## Ca2Ni3CuSn4 in P-4m2, no. 115
r2SCAN results
principal component of the electric field gradient at the calcium site: 0.76 ×10²¹ V/m²
(Vxx − Vyy)/Vzz at the Ca site: 0.38
magnitude of CQ(Ca): 0.754 MHz
highest nuclear quadrupole resonance frequency of calcium: 0.159 MHz
principal component of the electric field gradient at the copper site: 1.14 ×10²¹ V/m²
(Vxx − Vyy)/Vzz at the Cu site: 0.00

## ZnGa2GeN4 in I-42m, no. 121
r2SCAN results
bulk elastic modulus: 192 GPa

## Pd2CuAu in P4/mmm
r2SCAN results
average imaginary part of the interband relative permittivity (800–2500 nm): 28

## NaYb2F7 in Cmm2, no. 35
r2SCAN results
me*: 36.00 m_0

## Fr2PdBr5 in P4/mmm, no. 123
r2SCAN+rVV10 results
occupation n_4d per Pd atom: 8.7
band center ε_4d − E_VBM of occupied Pd states: -3.32 eV
occupation n_4p per Br atom: 5.4
band center ε_4p − E_VBM of occupied Br states: -2.26 eV

## YPd9Al2 in P4/mmm, no. 123
r2SCAN results
bare Drude plasma energy: 3.85 eV
lowest principal unscreened plasma frequency: 3.15 eV
solar energy absorption of an opaque layer: 41 %
visible transmittance T_vis at a film thickness of 10 nm: 19 %
hyperbolic window width: 0.00 eV
average imaginary part of the interband relative permittivity (800–2500 nm): 36

## Nb2Ni2Sn in Cmmm, no. 65
r2SCAN results
absorptive part of the interband relative permittivity at 3 eV: 21
absorptive part of the interband relative permittivity at 5 eV: 11

## KIrZnH6 in P312
r2SCAN results
nearest-neighbour bond length d(Ir–H): 1.66 Å
nearest-neighbour bond length d(Zn–H): 1.95 Å
nearest-neighbour bond length d(K–H): 2.52 Å

## Tl2ZnSe4 in I-4, no. 82
HSE06 results
theoretical Eg (direct): 1.00 eV
theoretical SOC-corrected band gap: 0.86 eV
theoretical smallest direct gap including spin–orbit coupling (SOC): 0.86 eV

## MoPt5Zn4 in P4/mmm, no. 123
r2SCAN results
average imaginary part of the interband relative permittivity (800–2500 nm): 45

## Gd4GeO8 in Pnma, no. 62
r2SCAN shifted to the HSE06 gap results
na(589 nm): 1.98
refractive index n along [010] at λ = 589 nm: 1.97
refractive index nc at 589 nm: 2.01
measured: Gd4GeO8 (phase not stated): refractive index = 1.975

## C10H8N6O7 in P-1, no. 2
r2SCAN+rVV10 results
mean C Bader volume: 8.5 Å³
mean H Bader volume: 4.4 Å³
mean O Bader volume: 15.8 Å³
mean N Bader volume: 10.8 Å³

## Sc2AgAuSn2 in Pm, no. 6
r2SCAN results
density of states at the Fermi level: 0.054 per eV per atom

## NaCa3IrO6 in R-3c, no. 167
r2SCAN results
atomic volume: 12.4 Å³ per atom

## V2Ni3Pd in Pmm2, no. 25
r2SCAN results
remark: metallic, and in good metals electrons carry most of the heat
K/μ: 2.98
longitudinal wave velocity: 5.89 km s⁻¹
vt: 2.84 km s⁻¹
mean acoustic wave velocity: 3.19 km s⁻¹
Debye temperature θD: 416 K
glass limit of κ_lat: 1.2 W/mK

## SrBiTeO6 in P-31c, no. 163
r2SCAN results
modulus of rigidity: 36.4 GPa
Young's modulus E: 95.2 GPa
Poisson's ratio ν: 0.31
ρ: 6.13 g/cm^3
bulk modulus under hydrostatic loading: 72.4 GPa
universal elastic anisotropy index: 0.98